Simulation summary

| Formula | Symmetry | Functional | Result |
|---|---|---|---|
| calcium iron ruthenium silicide CaFeRuSi2 | I-4m2 | DFT-r2SCAN | saturation magnetic polarisation Js 0.33 T; electron spin polarisation at εF -17 % |
| Sc5Zr5Sn6 intermetallic | Amm2 | DFT-r2SCAN | mean Bader basin volume V_Bader of Sc 12.4 Å³; mean Bader basin volume V_Bader of Zr 20.5 Å³; mean Bader basin volume V_Bader of Sn 33.2 Å³ |
| C8H17B10NO | P21 | r2SCAN+rVV10 | me* 9.50 m0 |
| Cs2SrBr3Cl | Immm | r2SCAN+rVV10 | Bader partial charge averaged over Cs sites 0.87 e; Bader partial charge averaged over Sr sites 1.57 e; Bader partial charge averaged over Br sites -0.82 e; Bader partial charge averaged over Cl sites -0.84 e |
| potassium plutonium fluoride KPu2F8 | C2/m | r2SCAN+U | free-carrier plasma frequency 0.28 eV; root mean square (RMS) electron velocity on the Fermi surface 0.24 ×10⁵ m/s; bulk resistivity × electron mean free path 161 ×10⁻¹⁶ Ω m²; minimum unscreened plasma frequency 0.12 eV; highest plasma frequency ωp in any direction 0.40 eV; ρ × λ (best axis) 85.1 ×10⁻¹⁶ Ω m² |
| C7H4ClFO | P21/c | r2SCAN+rVV10 | average volume per atom 11.2 Å3/atom |
| EuSrH2I2 | P4mm | DFT-HSE06 | computed VBM–CBM gap 2.75 eV |
| yttrium ruthenium chloride Y6RuCl10 | P-1 | r2SCAN+rVV10 | Bader partial charge averaged over Y sites 1.82 e; Bader partial charge averaged over Ru sites -2.87 e; Bader partial charge averaged over Cl sites -0.80 e |
| Zr3AgN | Cmcm | DFT-r2SCAN | mean Bader basin volume V_Bader of Zr 16.4 Å³; mean Bader basin volume V_Bader of Ag 26.7 Å³; mean Bader basin volume V_Bader of N 12.7 Å³ |
| silver indium tin sulfide AgIn4SnS8 | R3m | DFT-r2SCAN | B0 68 GPa |
| Ca2Pt2Bi intermetallic | C2/c | DFT-r2SCAN | Ca 3d partial density of states at the Fermi level per eV per Ca atom 0.23; Pt 5d partial density of states at the Fermi level per eV per Pt atom 0.32; Bi 6s partial density of states at the Fermi level per eV per Bi atom 0.019; Bi 6p partial density of states at the Fermi level per eV per Bi atom 0.56 |
| cesium rubidium sodium arsenide Cs3RbNa2As2 | P3m1 | r2SCAN+rVV10 | formation energy from the elements -0.49 eV atom⁻¹ |